Compound	Symmetry	System	Theory	Remark	Result
Mg2Pt6B	P4/mmm	neutral Pt interstitial, 36-atom cell, from the pure elements	GGA-PBEsol	-	defect formation energy 2.42 eV
rutile MoO2	P42/mnm	(110) surface, 6.5 Å film	GGA-PBEsol	doubtful	surface energy per unit area 0.83 J/m²
FeRhNi$_2$	P4/mmm	Cu dopant on a Fe site, with 25% copper	HSE	-	electronic DOS in a window of about ±0.4 eV centered on the Fermi energy 0.406 states/eV per atom; spin polarization near E$_F$ -39.29 %; cell spin magnetic moment 19.91 μB; maximum spin magnetic moment on a single atom 3.538 μB
Fe$_2$CoNiPt$_2$	Amm2	-	MACE-MPA-0 (machine-learned potential)	-	V/N 13.1 Å^3/atom
Si$_7$C$_4$Ge$_3$	P1	N dopant on a C site (site 1 of 4), on 1 of 8 sublattice sites	GGA-PBEsol	-	lattice constant a 3.080 Å; lattice constant b 4.784 Å; c 13.38 Å; ΔV$_{atom}$/V$_{atom}$ -1.363 %
GaGe2Bi	I-42d	(110) surface, 8.5 Å film	TM	-	work function 4.25 eV
In5GaN6	Cm	neutral In vacancy (site 3 of 5), 36-atom cell	BEEF-vdW	-	cell spin magnetic moment 3.001 μB; maximum spin magnetic moment on a single atom 0.517 μB
WMo$_3$S$_4$Te$_4$	Pmm2	-	vdW-DF2	-	computed widest band gap in the vicinity of the Fermi level 0.698 eV; computed energy separation between the highest filled and lowest empty states 0.698 eV
CrNi5	P4/mmm	(110) surface, 5.2 Å film	GGA-PBEsol	doubtful	electronic DOS in a window of about ±0.2 eV centered on the Fermi energy 1.688 states/eV per atom; spin polarization near E$_F$ -37.50 %; maximum spin magnetic moment on a single atom 2.295 μB
Ti$_5$Se$_8$	C2/m	S dopant on a Se site (site 3 of 3), on 1 of 16 sublattice sites	optB88-vdW	-	substitution energy E$_{sub}$ -0.70 eV
Cu$_2$CdI$_4$	Fmm2	-	HSE	-	hole conductivity effective mass (directional harmonic mean) 0.609 mₑ
Nb$_{11}$Mo(0 1 0) slab	Cmmm	6.9-Å-thick slab	HSE03	-	computed band gap 0.00 eV